Calculated properties

At the PBE level, WMoN2 [P63/mmc] (-0.75% uniaxial strain along [0001]) shows a calculated band gap of 0.00 eV.